H2O on clean diamond(100) with an (2×1) reconstruction of unbuckled dimers, adsorbed as the whole molecule, 0.99 per square nanometre by r²SCAN+rVV10 (remark: a lower magnetic state wasn't used; at best metastable, as a reacted form is lower in r2SCAN+rVV10) → surface distortion energy 0.00 eV, deformation energy of the adsorbate 0.01 eV, interaction energy of the strained adsorbate and surface in the distortion/interaction analysis -0.29 eV, nonlocal dispersion contribution to the adsorption energy -0.12 eV, zero-point energy change upon adsorption (ΔZPE) 0.03 eV, highest harmonic wavenumber of the adsorbate 3882 cm^-1
RhAl in Pm-3m, no. 221, freestanding (110) thin film (t = 1.05 nm), 5-atomic-layer slab, ordered H adsorption on the top side at a coverage of 8 × 10¹⁴ atoms/cm² by PBEsol on rescaled r²SCAN geometries (remark: not checked against measurements) → [E(slab + n H) − E(slab) − (n/2) E(H2)]/n without ZPE -0.61 eV
gas-phase dissociation SeMe2 → SeMe + CH3 by r²SCAN-D4//ωB97X-D3(BJ) (remark: not checked against measurements) → bond cleavage energy at 0 K 2.44 eV
non-crystalline In–Ga–Zn oxide with [In]:[Ga]:[Zn] = 3:1:1, O atom (bonded to 3 In and 1 Ga at 1.90 to 2.24 Å), quenched structure 4, no defects by LAK on r²SCAN geometries (remark: such values missed their lab check; a learned potential made the glass) → C_Q (e²qQ/h) of ¹⁷O -1.75 MHz
CoCp2 adsorbed on Al/Co-terminated CoAl(110) by RPBE//rev-vdW-DF2 (remark: the same calculation in rev-vdW-DF2 missed its lab check; the program warned about an electronic state) → adsorption energy E_ads (negative = bound) 0.10 eV, formation energy, ΔE_form, using solid Co, CH4 gas and H2 gas as references 13.67 eV
diffusive transport of carbon along the Rh(111)/TiN(111) coincidence interface (TiN terminated by N), lattices matched 16:13 by surface cells, in-plane rotation 13.9°, TiN lattice strained to fit by -0.4% and -0.4% by GGA-PBEsol (remark: the same calculation in r2SCAN missed its lab check; an idealized interface) → activation energy for diffusion along [-101] (including any defect formation energy) 1.37 eV, activation energy for diffusion along [1-21] (including any defect formation energy) 1.37 eV, activation energy in the easiest direction minus the bulk value -0.45 eV, Q_gb,min − Q_bulk + E_seg -0.54 eV
single Co atom on freestanding 1H-phase MoSe2 monolayer with two Se vacancies on opposite faces at nearest sites by RPBE on r²SCAN+rVV10 geometries (remark: the same calculation in r2SCAN+rVV10 missed its lab check) → adsorption energy at the most stable site, relative to the isolated atom (positive = bound) 2.73 eV, energy at the top of the pass-through barrier, relative to the atom far from the sheet -1.63 eV, energy at the most stable site relative to an adatom on the pristine sheet -1.15 eV, relative energy of the pass-through transition state (zero: adatom on pristine sheet) -0.05 eV
Cu at the Σ3 symmetric tilt boundary with (112) boundary plane and [1-10] tilt axis in fcc Rh, one segregated atom for every 0.71 nm² of boundary by RPBE (remark: only its sign in r2SCAN was checked against measurements) → ΔW_sep per solute atom (Rice-Wang), as-cleaved solute site, negative for embrittlement -0.24 eV
bare TiN(100) vs. a-SiO2, σ(OH) = 4.1 nm⁻², initial uptake of RuO4 after the inhibitor ethanol (100 Pa; a layer with a one-molecule gap in each cell wherever it stays), gas-phase precursor at a pressure of 10 Pa by transition-state theory on r²SCAN+rVV10 (no better than guessing on published processes) (remark: this method missed its lab check on sticking probabilities; first steps on ideal surfaces, not a film's selectivity; one patch of a glass that a learned potential made; the limits are for a further step that takes 1 s or no time; the slab has a lower form; this approach missed its lab check on selectivity; uptake on TiN(100) is rough) → lower-bound log₁₀ uptake-rate ratio, TiN(100)/SiO2, at 150 °C 11.3, lower-bound log₁₀ uptake-rate ratio, TiN(100)/SiO2, at 250 °C 10.0, lower-bound log₁₀ uptake-rate ratio, TiN(100)/SiO2, at 350 °C 9.1, upper estimate of the log10 relative uptake rate, TiN (100) versus SiO2, at 150 °C 23.4, upper estimate of the log10 relative uptake rate, TiN (100) versus SiO2, at 250 °C 22.0, upper estimate of the log10 relative uptake rate, TiN (100) versus SiO2, at 350 °C 21.1
the gas-phase dissociative ionization e⁻ + RhBr2 → RhBr⁺ + Br + 2 e⁻ by CCSD(T)//ωB97X-D3(BJ) (remark: not checked against measurements; includes a large, rough spin-orbit shift) → 0 K thermochemical threshold energy 11.29 eV
surface reaction cyclo[CCCH2CH2CCHCH2CH](ads) → cyclo[CCCH2CH2CCCH2CH](ads) + H(ads) on Ru(0001) by r²SCAN+rVV10//rev-vdW-DF2 (remark: the same calculation in rev-vdW-DF2 missed its lab check) → energy barrier for the surface reaction from the adsorbed initial state 0.22 eV
an isolated pair of neutral Ru and Cd atoms, lowest electronic state found, spin-unrestricted by scalar-relativistic r²SCAN → ⟨S²⟩ value at R = 0.8 Å 2.01, ⟨S²⟩ value at R = 0.9 Å 2.01, ⟨S²⟩ value at R = 1 Å 2.01, ⟨S²⟩ value at R = 1.1 Å 2.06, ⟨S²⟩ value at R = 1.2 Å 0.44, ⟨S²⟩ value at R = 1.3 Å 0.00
otherwise H-terminated Si(001)-2×1, band of the Ge-H stretch of GeH2 bonded to two Si (the lower in wavenumber of 2 such; one mode per cell) at the reacting site before the step Cl* + H* → HCl(g) (with one atom from each of two neighbouring top atoms that aren't dimerised (SiH-Cl and GeH-H); each site atom also has an outer H), lateral cell size 2.4 nm² by GGA-PBEsol → harmonic normal-mode frequency 2007 cm^-1
the gas-phase reaction IrCp(C2Me2)(CO) → IrCp(C2Me2) + CO, C2Me2: 2-butyne by CCSD(T)//PBE0-D3(BJ) (remark: not checked against measurements) → BDE at 298 K 102.4 kJ mol⁻¹
a-In-Ga-Zn-O (In:Ga:Zn = 1:3:2) containing an H_i defect, averaged over O sites coordinated by 1 In, 1 Ga and 2 Zn by r²SCAN (remark: a learned potential made the glass; not checked against measurements) → relative energy with respect to the average oxygen site, charge +1 0.08 eV
CuAl2 in I4/mcm, no. 140, Ru impurity, element-rich limits at μ_i = μ_i(pure element) or where a vacancy formation energy reaches zero, other compounds neglected by optB86b-vdW on r²SCAN geometries (remark: the same calculation in r2SCAN missed its lab check; this route is in doubt) → activation energy for Al-vacancy-mediated diffusion at equilibrium under Cu-rich conditions, referenced to the most stable site 2.71 eV, equilibrium activation energy for diffusion by the Al vacancy mechanism, relative to its most stable site (Al-rich limit) 3.67 eV
clean TiN(100), surface Ti atom (bonded to 5 N, and to Cl of the adsorbate; 0.1 Å below the adsorbate-free surface's top heavy atom; one of 5 alike) beside intact adsorbed Si2Cl6, adsorbate coverage of 0.86 per nm² by r²SCAN ΔSCF on r²SCAN+rVV10 geometries (remark: its lab check passed, but had no case like this; partly dissociated, with a bond stretched by over 18%) → ΔBE(Ti 2p3/2) vs. the substrate peak 0.23 eV, initial-state term of ΔE_B(Ti 2p3/2) relative to the substrate line 0.31 eV, Ti 2p3/2 final-state shift vs. the substrate line -0.08 eV
reaction Ti(N(CH3)2)2Cl* → Ti(N(CH3)2)Cl* + N(CH3)2* on Si-terminated C54-TiSi2(111) by rev-vdW-DF2 (remark: this method missed its lab check) → energy barrier for the surface reaction from the adsorbed initial state 0.06 eV
interstitial H in amorphous In-Ga-Zn oxide (In:Ga:Zn = 1:1:4), charge -1, with H bonded to Zn at 1.65 Å, Zn at 1.87 Å, and 2.53 Å from the nearest O by r²SCAN (remark: a learned potential made the glass; this method's wavenumbers just missed their lab check) → top harmonic frequency among the H vibrations 1461 cm^-1, q_Bader(H) -0.44 e
otherwise H-covered 4H-SiC(000-1) with bilayer steps, reaction SiCl4(g) → SiCl3* + Cl* (dissociative adsorption; SiCl3 goes to the C atom and Cl to the Si atom) at an atom of a step's edge and the lower terrace's nearest (bare Si and bare C), 2.62 nm² cell by RPBE//r²SCAN+rVV10 (remark: r2SCAN+rVV10 missed its lab check on barriers) → ΔE‡ (from the adsorbed state) 0.80 eV, relative energy of the transition state (zero = separated reactants) 1.04 eV, reverse barrier 0.57 eV, effective energy barrier (largest climb from any state to any later state on the path) 1.04 eV
the Ni vacancy on Al/Ni-terminated CsCl-type NiAl(110), ideal cut by GGA-PBEsol (remark: the same calculation in r2SCAN missed its lab check on pure metals' adatoms) → hopping barrier along [001] 2.03 eV, activation energy Q for [001] diffusion, formation plus migration, at exact stoichiometry and 300 °C 2.72 eV, hopping barrier across [001] 1.80 eV, sum of formation and migration energies for diffusion across [001], stoichiometric composition at 300 °C 2.49 eV
a-HfO2 with an OH site density of 6.7 sites/nm², benzoic acid adsorbed, lateral cell area: 1.19 nm² by r²SCAN+rVV10 (remark: not checked against measurements; one patch of a glass that a learned potential made) → molecular adsorption energy (negative if bound) -1.76 eV
the gas-phase reaction SiF4(NMe3) → SiF4 + NMe3 by ωB97M-V//PBE0-D3(BJ) (remark: not checked against measurements) → BDE at 298 K 53.7 kJ mol⁻¹, reaction Gibbs free energy at 298 K and 1 bar 3 kJ mol⁻¹, reaction Gibbs free energy at 500 K and 1 bar -31 kJ mol⁻¹, reaction Gibbs free energy at 700 K and 1 bar -64 kJ mol⁻¹
amorphous In2O3, O atom (bonded to 3 In; 3.40 Å from the defect) at an O vacancy holding one H (charge -1; as H on metal; the missing O was bonded to 3 In; nearest metals In at 1.4 Å, In at 1.9 Å, In at 2.3 Å, In at 3.1 Å and In at 3.8 Å) by r²SCAN (remark: such values missed their lab check; a learned potential made the glass; metals trap two of the electrons, and in HSE06 such forms are almost never as stable as charge +1) → C_Q (e²qQ/h) of ¹⁷O 5.53 MHz, η_Q 0.29
the aqueous cleavage of the Ge-O bond of GeH3-OH by H2O2 (keeping its O-O bond), 3 further explicit waters, etchant at 1 mol/L, associative path by ωB97M-V/SMD//B3LYP-D4 (remark: this method missed its lab check; no saddle was found, so a constrained structure stands in for it) → free energy of the second transition state (Ge–O bond breaking) relative to the isolated reactants at 25 °C 31.8 kJ mol⁻¹
gas-phase ion-pair formation e⁻ + SiH2F(NsBu2) → SiHF(NsBu2)⁺ + H⁻ + e⁻ by B2GP-PLYP-D3(BJ)//ωB97X-D3(BJ) (remark: not checked against measurements) → 0 K thermochemical threshold energy 9.50 eV
third transition state in the aqueous oxidation of the Ge-Si bond of Ge(OSiH3)(SiH3)2-SiH3 (a cluster model of SiGe under its native oxide) by HO2⁻, 3 further explicit waters, etchant at 1 mol/L, multistep oxidation; at this point: Ge-O forms, Ge-Si breaks, O-O breaks and H transfer by ωB97M-V/SMD//B3LYP-D4 → Ge–Si(leaving group) Wiberg bond index 0.35, intrinsic atomic orbital (IAO) charge on the Ge center 0.13 e, IAO charge on the leaving Si 0.85 e, Ge-O WBO (bond being formed) 0.12
*SiCl2CH3 → *SiClCH3 + *Cl on the Ni/Si-terminated NiSi(111) facet by r²SCAN+rVV10//rev-vdW-DF2 (remark: the same calculation in rev-vdW-DF2 missed its lab check) → energy barrier for the surface reaction from the adsorbed initial state 0.23 eV
the aqueous cleavage of the Sn-O bond of Sn(OH)3-OSn(OH)3 (a cluster model of SnO2) by F⁻, 6 further explicit waters, etchant at 1 mol/L, a path on which the metal first binds the new group by PBE0-D3(BJ)/SMD//B3LYP-D4 (remark: this method missed its lab check; no saddle was found, so a constrained structure stands in for it; includes the metal's uptake of water; the metal may hold too few waters; forms with a further bridge, which can be much lower, were left out) → Gibbs free energy change from the isolated reactants to transition state 3 (tin–oxygen bond scission) at 25 °C -51.3 kJ mol⁻¹
wet-etch step in which aqueous OH⁻ cleaves the Ge-H bond of the Ge cluster model GeH(GeH3)2-H, 4 additional explicit water molecules, 1 M etchant, direct pathway without adduct formation by PBE0-D3(BJ)/SMD//B3LYP-D4 (remark: this method missed its lab check; ωB97M-V's barriers for Ge and SiGe are far above those from measured etch rates) → Gibbs free energy barrier at 25 °C (largest rise from the reactants or any preceding minimum) 122.8 kJ mol⁻¹, log10 of the pseudo-first-order Eyring rate constant per bond in s⁻¹ at 25 °C and 1 mol/L etchant -8.7
ferroelectric LiTaO3, silicon on the oxygen site by r²SCAN → minimum Si–O interatomic distance in charge state +6 1.79 Å, Si dopant offset from the lattice site at q = +6 3.28 Å, minimum Si–O interatomic distance in charge state +4 1.83 Å, Si dopant offset from the lattice site at q = +4 2.03 Å, minimum Si–O interatomic distance in charge state +2 1.71 Å, Si dopant offset from the lattice site at q = +2 1.07 Å
bromine adatom layer on the silicon-terminated NbSi2(10-12) surface, simulation cell of 1.53 nm² in the surface plane by optB88-vdW//rev-vdW-DF2 (remark: not checked against measurements; the surface itself rearranges; may be far too high, as forms that rebuild the surface were set aside) → E_form per adsorbate (mean, 10.4 nm⁻², Br2(g) reference) -1.35 eV